First-principles data

PBEsol on r2SCAN geometries predicts that Ni-site Be in amorphous Ni₆₀Nb₄₀ (avg. over sites) (remark: not checked against measurements; a learned potential made the glass; some hops differ from the host atom's; only 2 sites gave a value; sites were chosen for an easy hop of the host's atom) has an E_b(solute–V_Ni), neighbouring pair, positive for attraction of -0.17 eV. RPBE on r2SCAN geometries predicts that Ni-site Si in amorphous Ni₅₅W₄₅ (avg. over sites) (remark: not checked against measurements; a learned potential made the glass; only 2 sites gave a value; sites were chosen for an easy hop of the host's atom) has an E_b(solute–V_Ni), neighbouring pair, positive for attraction of 0.09 eV and a hopping barrier to a neighbouring vacant Ni site of 1.08 eV.